Computed values

| formula | space group | theory | mixing enthalpy with respect to I4̄2d CuInSe₂ and I4̄2d AgInSe₂ [meV/atom] |
|---|---|---|---|
| CuAgIn₂Se₄ | No. 82 | GGA-PBEsol | 3.017 |